DFT results

MACE-MPA-0 (machine-learned potential) gives ordered ZnS0.5Se0.5 (P3m1) (+1% axial strain along [0001] at fixed cross-section) an energy relative to the unstrained cell of 0.792 meV/atom and a uniaxial stress, positive in tension of 1.156 GPa.
DFT (PBEsol) gives ordered YSc0.5In0.5N2 (R3m) (+2.4% (11-20) biaxial strain) a hole mass (harmonic mean over directions) of 0.438 m_e, an energy relative to the unstrained cell of 16.49 meV/atom and a mean in-plane stress, positive in tension of 8.307 GPa.